Calculated properties

RPBE//r2SCAN+rVV10 gives the etch step (*O)SiF3 + H(g) → *OH + SiF3(g) (H• breaking the last Si-O back bond, from the O side; once the site has reacted with 2 HF) on α-cristobalite SiO2(101) with 4.9 F per nm² (1.63 nm² cell) (remark: r2SCAN+rVV10 missed its lab check on barriers; a lower path may exist; semilocal DFT tends to lower or remove radicals' barriers) a ΔE‡ relative to the adsorbed reactants of 1.34 eV, an E(TS) − E(separated reactants) of 1.44 eV, a reverse activation barrier with respect to the adsorbed final state of 1.11 eV and a ΔE_overall (maximum of later-state minus earlier-state energy, incl. desorption) of 1.44 eV.
r2SCAN+rVV10 gives the reaction butanal → C4H8O(H)* (in which the surface's Si-H bond parts, with what it took from the surface in brackets) on Si(100)-(2×1), with one H on each dimer atom (1.18 nm² cell) (remark: this method missed its lab check on barriers) a transition-state energy relative to the adsorbed state of 1.16 eV and an apparent barrier (transition state vs. separated reactants) of 0.82 eV.